DFT results

The tantalum-zirconium pair (Ta(Hf)–Zr(Hf)) in orthorhombic HfO2 (Pca2_1) (charge 0, spin 1/2, about C1 symmetry, nucleus: Hf with 7 O at 2.04 to 2.26 Å, 3.38 Å from the atom with the most spin) was studied in HSE06 hybrid DFT (remark: hardly checked against measurements for such a metal; the electron may be partly the host's own; the isotropic part lacks core polarization), where its smallest-magnitude principal value of the ¹⁷⁷Hf hyperfine tensor equals 12.4 MHz, its intermediate-magnitude principal value of the ¹⁷⁷Hf hyperfine tensor equals 13.3 MHz and its principal component of A(¹⁷⁷Hf) with the largest absolute value equals 13.7 MHz.